Task: estimate the binary-encounter-Bethe (BEB) theory on Hartree-Fock orbitals with an ωB97M-V threshold result for gaseous AlH2(NMe3) (name: dihydrido(trimethylamine)aluminium) (remark: not checked against measurements).
Answer: total electron-impact ionization cross section at 50 eV 14.2 Å², total electron-impact ionization cross section at 70 eV 14.6 Å², total electron-impact ionization cross section at 100 eV 13.9 Å², total electron-impact ionization cross section at 200 eV 10.7 Å², total electron-impact ionization cross section at 500 eV 6.12 Å² and total electron-impact ionization cross section at 1000 eV 3.68 Å²

Task: estimate the r²SCAN result for an H atom (neighbours Zn at 1.75 Å (which has 3 O), In at 1.87 Å (4 O); nearest O at 2.76 and 2.76 Å; H at 2.13 Å) at an O vacancy holding two H (charge +1; as two H on metals; the missing O was bonded to 2 In, 1 Ga and 1 Zn; nearest metals In at 2.1 Å, Zn at 2.2 Å, Ga at 2.3 Å, In at 2.7 Å and Zn at 3.1 Å) in InGaZnO$_4$ in the amorphous phase (remark: a learned potential made the glass; the structure isn't a minimum in HSE06; this form is never the stable one in HSE06).
Answer: net s spin on the atom (in its PAW sphere) 0.015 electrons

Q: What does r2SCAN+rVV10//rev-vdW-DF2 give for the (102) surface plane of Rh$_2$Si (space group Pnma, orthorhombic) (outer planes as cut: Rh/Rh/Rh/Rh at depths of 0.0/0.2/0.3/0.5 Å, axes: 5.5 × 3.9 × 7.4 Å) (remark: not checked against measurements)?
A: The work function is 4.75 eV.

Q: What does RPBE give for one Ru atom adsorbed on two Ni monolayers grown pseudomorphically on Co(0001) (remark: the same calculation in r2SCAN+rVV10 missed its lab check on metal adatoms; the added element's arrangement is assumed)?
A: The adsorption energy from the free atom (negative if bound) is -4.084 eV.

Task: estimate the harmonic transition-state theory on optB88-vdW//rev-vdW-DF2 result for the reaction SiH2OC(CH3)(CHC(CH3)(O))* → acac* + SiH2* on Ni/Si-terminated NiSi(010) (axes b < a < c) (acac: acetylacetonate) (remark: the same calculation in rev-vdW-DF2 missed its lab check on barriers).
Answer: log10 of the forward rate constant in s⁻¹ (200 °C) 11.7, log10 of the forward rate constant in s⁻¹ (300 °C) 12.0, log10 of the forward rate constant in s⁻¹ (400 °C) 12.1 and log10 of the backward rate constant in s⁻¹ (300 °C, per site at unit coverages) 7.0

Q: What does a collision-limit estimate on CCSD(T)//PBE0-D3(BJ) with Lindemann falloff give for the gas-phase reaction CH3NCHC(CH2)OH → CH2NCHC(CH2)OH + H (remark: not checked against measurements)?
A: The log10 of an upper bound on the rate constant in s⁻¹ (300 °C, in 100 Pa of N2) is -15.7.

Task: estimate the GGA-PBEsol result for the band of the twist of NH2 bonded to Hf and Si (one mode per cell) at the reacting site after the step N-H* + Hf(NEtMe)4 → N-Hf(NEtMe)3* + HNEtMe on β-Si$_3$N$_4$(0001) with surface densities of 6.0 nm⁻² for NH$_2$ and 6.0 nm⁻² for NH (1.5 nm² supercell) (remark: not checked against measurements; the product may have lower forms; rough, from few k-points).
Answer: infrared intensity (per cell, summed over both in-plane directions) 96 km/mol

Q: What does ωB97M-V//PBE0-D3(BJ) give for the gas-phase reaction InCl(OH)2 → InCl(OH) + OH (remark: not checked against measurements)?
A: The bond dissociation enthalpy at 298 K is 344.5 kJ/mol, the Gibbs energy of reaction at 298 K and 1 bar is 298 kJ/mol, the Gibbs energy of reaction at 500 K and 1 bar is 265 kJ/mol and the Gibbs energy of reaction at 700 K and 1 bar is 233 kJ/mol.

Task: estimate the transition-state theory on rev-vdW-DF2//r2SCAN+rVV10 result for the reaction HfCpCl3 → Hf(C5H5)Cl2* + Cl* (HfCpCl3 = trichloro(cyclopentadienyl)hafnium) on bare Ru(0001) (1.01 nm² cell, gas at 10 Pa) (remark: this method missed its lab check on sticking probabilities; the adsorbed molecule has a nearly broken bond; the product can fall back, so it assumes a further step that takes 1 s).
Answer: log10 of the net rate per site in s⁻¹, ignoring competing reactions (150 °C) -4.9, log10 of the net rate per site in s⁻¹, ignoring competing reactions (250 °C) -3.9, log10 of the net rate per site in s⁻¹, ignoring competing reactions (350 °C) -3.2 and log10 of the net rate per site in s⁻¹, ignoring competing reactions (450 °C) -2.7

Q: What does ωB97X-D3(BJ) give for gaseous MoO2(OMe)2⁻ (doublet, anion of: dimethoxodioxomolybdenum)?
A: The shortest Mo-O distance (center to ligand) is 1.720 Å, the longest Mo-O distance (center to ligand) is 1.965 Å, the smallest O-Mo-O angle is 90 degrees and the largest O-Mo-O angle is 117 degrees.

Task: estimate the scalar-relativistic CCSD(T) result for a single gas-phase pair of neutral Sn and Ta atoms (lowest-energy state found, classical scattering from the repulsive branch, as a function of c.m. collision energy) (remark: not checked against measurements; a point of its curve is missing; less sure, as one determinant describes the pair poorly).
Answer: momentum-transfer cross section (at 100 eV) 5.56 Å²

Task: estimate the rev-vdW-DF2 with HSE06 band edges result for the Ti$_{\mathrm{i}}$ defect in trigonal LiNbO$_3$ (μ$_i$ = μ$_i$(pure element) for every species) (remark: a lower state may be missing; the guest may have taken a host atom's site; not checked against measurements).
Answer: formation energy with Fermi level in mid gap -6.33 eV and most stable charge with Fermi level in mid gap 4 e

Task: estimate the optB88-vdW//rev-vdW-DF2 result for SiH2CH3 adsorbed on Si-terminated CoSi2(111) (remark: the same calculation in rev-vdW-DF2 missed its lab check).
Answer: formation energy (against CH4(g), SiH4(g) and H2(g)) -0.58 eV

Task: estimate the LC-ωPBE-D3(BJ)/SMD//B3LYP-D4 result for the aqueous oxidation of the Si-Si bond of Si(OH)2F-SiH3 (a cluster model of silicon) by HO2⁻ (3 further explicit waters, etchant at 1 mol/L, multistep oxidation) (remark: this method missed its lab check; the change with temperature is unreliable).
Answer: log10 of the Eyring rate per bond in s⁻¹ (80 °C, 1 mol/L of etchant) 4.4

Q: What does PBEsol ΔSCF on r2SCAN+rVV10 geometries give for a surface Ti atom (bonded to 8 Si, and to N of the adsorbate; level with the adsorbate-free surface's top heavy atom) beside intact adsorbed N2H4 on clean C54-TiSi$_2$(001) (adsorption density 0.64 nm⁻²) (remark: its lab check passed, but had no case like this; the thin slab distorts; the surface is metastable, as it has a lower form)?
A: The core-level Ti 2p3/2 binding-energy shift (relative to the substrate's own line) is 0.59 eV.

Q: What does scalar-relativistic r2SCAN give for a single gas-phase pair of neutral H and Ti atoms (hydrogen projectile, titanium target at rest, energies in the laboratory system, classical scattering by the repulsive branch of the lowest state identified) (remark: not checked against measurements)?
A: The nuclear stopping cross section (at 102 eV) is 3.30 eV Å², the nuclear stopping cross section (at 306 eV) is 4.39 eV Å², the nuclear stopping cross section (at 1021 eV) is 4.54 eV Å² and the nuclear stopping cross section (at 3063 eV) is 3.65 eV Å².